According to r2SCAN meta-GGA, Ag4SeTe2 in C2/m has a nearest-neighbour bond length d(Ag–Se) of 2.71 Å and a nearest-neighbour bond length d(Ag–Te) of 2.84 Å.

According to r2SCAN meta-GGA, Mg3CuAl3Ge2 in P-62m has a nearest-neighbour bond length d(Cu–Al) of 2.56 Å, a nearest-neighbour bond length d(Al–Ge) of 2.60 Å and a nearest-neighbour bond length d(Mg–Cu) of 2.68 Å.

At the r2SCAN+U level, F4FrMo in P4/mbm shows a nearest-neighbour bond length d(Mo–F) of 2.03 Å and a nearest-neighbour bond length d(Fr–F) of 3.19 Å.

At the r2SCAN meta-GGA level, MgNb5O8 in P4/m shows a nearest-neighbour bond length d(Nb–O) of 2.02 Å and a nearest-neighbour bond length d(Mg–O) of 2.77 Å.

According to r2SCAN meta-GGA, Rb2BaP4O12 in I-4 has a nearest-neighbour bond length d(P–O) of 1.48 Å, a nearest-neighbour bond length d(Ba–O) of 2.67 Å and a nearest-neighbour bond length d(Rb–O) of 2.94 Å.

According to r2SCAN meta-GGA, Ti2Ni3In2 in R-3m has a nearest-neighbour bond length d(Ti–Ni) of 2.40 Å and a nearest-neighbour bond length d(Ni–In) of 2.69 Å.

At the r2SCAN meta-GGA level, FeRu3V4 in Pmmm shows a nearest-neighbour bond length d(V–Fe) of 2.52 Å and a nearest-neighbour bond length d(V–Ru) of 2.56 Å.

According to r2SCAN meta-GGA, InMgScZn in Pmmm has a nearest-neighbour bond length d(Mg–Zn) of 2.98 Å and a nearest-neighbour bond length d(Sc–In) of 2.98 Å.

According to r2SCAN meta-GGA, CaCs2F6Sn in Fm-3m has a nearest-neighbour bond length d(Ca–F) of 2.25 Å, a nearest-neighbour bond length d(Sn–F) of 2.38 Å and a nearest-neighbour bond length d(Cs–F) of 3.27 Å.

At the r2SCAN meta-GGA level, FeSi2Ta in Immm shows a nearest-neighbour bond length d(Fe–Si) of 2.29 Å, a shortest Si–Si bond length of 2.32 Å and a nearest-neighbour bond length d(Ta–Si) of 2.59 Å.

According to r2SCAN meta-GGA, Ni5Pt7 in Pmm2 has a nearest-neighbour bond length d(Ni–Pt) of 2.56 Å and a shortest Ni–Ni bond length of 2.58 Å.

At the r2SCAN+rVV10 level, Tl4Y3BiS8 in R-3m shows a nearest-neighbour bond length d(Y–S) of 2.75 Å, a nearest-neighbour bond length d(Bi–S) of 2.81 Å and a nearest-neighbour bond length d(Tl–S) of 3.17 Å.